Simulation summary

r2SCAN on r2SCAN+rVV10 geometries gives a surface Ru atom (bonded to 9 Ru, and to 2 C of the adsorbate; 0.1 Å above the adsorbate-free surface's top heavy atom; one of 2 alike) beside intact adsorbed CpH on adsorbate-free Ru(0001) (adsorbed at a surface density of 0.99 × 10¹⁴ per cm²) a ground-state q_Bader(Ru) of 0.08 e and a final-state partial charge on Ru from Bader analysis, including the charge of the core hole of -0.22 e.